First-principles data

Task: estimate the SevenNet-0 (machine-learned potential) result for SrPbPt2F12 (space group R-3m).
Answer: energy of mixing from PbPtF6 and SrPtF6 in the R-3m structure -0.862 meV/atom